According to HSE06, a neutral Ni-on-Cu antisite defect in CuNi3Co3 [P6_3/m] (relative to the pure elements, supercell of 28 atoms) (remark: doubtful: it includes the strain energy of another functional's geometry) has a defect formation energy of -0.71 eV.